Within r2SCAN, a Zn atom (bonded to 4 O; 3.50 Å from the defect) at interstitial H (charge +1; as a hydroxyl; nearest metals Zn at 2.4 Å, In at 2.6 Å, Ga at 2.6 Å, In at 2.8 Å and In at 2.9 Å) in a-InGaZnO4 (cooling rate 270 K/ps) (remark: not checked against measurements; a learned potential made the glass; without the cell's charged background, about 0.2 eV higher per unit of positive charge; with the core hole its sign may differ) is found to have an initial-state chemical shift of the Zn 1s binding energy from its mean in the defect-free film of 0.06 eV and an initial-state chemical shift of the Zn 1s XPS binding energy from the same atom's defect-free value of 0.05 eV.